Calculated properties

Crystal & Case & Theory & Remark & Result \\
\hline
O-precovered Ru(0001) (0.25 ML, hcp sites, 2×2) & Cr atom (in C5CrO5; bonded to 5 C, and to 3 Ru of the surface) of reacted Cr(CO)6 (split into C5CrO5 (on Ru) and CO (on Ru)), at a coverage of 0.99/nm² & RPBE ΔSCF on r2SCAN+rVV10 geometries & its lab check passed, but had no case like this; its calibration, in a metal, may not carry over; other products may be lower; less sure for a transition metal in a compound & core-level Cr 2p3/2 binding energy (from the Fermi level, calibrated to one measured line) 574.11 eV \\
bare (110) face of RuAl & Cr atom (bonded to 6 C, and to 2 Al of the surface) of intact adsorbed Cr(CO)6, at a coverage of 1.00/nm² & PBEsol ΔSCF on r2SCAN+rVV10 geometries & its lab check passed, but had no case like this; its calibration, in a metal, may not carry over; at best metastable, as a reacted form is lower; less sure for a transition metal in a compound & core-level Cr 2p3/2 binding energy (from the Fermi level, calibrated to one measured line) 574.01 eV \\
gaseous hexacarbonylchromium (Cr(CO)6) & Cr atom (bonded to 6 C), isolated molecule & RPBE ΔSCF on r2SCAN+rVV10 geometries & its calibration, in a metal, may not carry over; less sure for a transition metal in a compound & core-level Cr 2p3/2 binding energy (from the vacuum level, calibrated to one measured line) 581.59 eV \\